Compound & Symmetry & System & Theory & Remark & Result \\
\hline
orthorhombic Ba3HfSn2O9 (barium hafnium tin oxide) & Cmmm & - & revPBE & doubtful: it includes the strain energy of another functional's geometry & ΔEf -2.4 eV/atom \\
rhombohedral Pb3HgSe4 (lead mercury selenide) & R-3m & - & GFN1-xTB (tight binding) & - & lowest zone-centre optic mode frequency (negative when imaginary) 48.37 cm^-1 \\
HfSiN2O & Cm & - & DFT (PBE) & doubtful & direction-averaged hole mass mh (harmonic mean) 1.457 m₀ \\
perovskite cesium cadmium fluoride & - & [001] axis strained by +3.6%, remaining dimensions unchanged & DFT (PBE) & - & effective mass of electrons 0.41 m₀ \\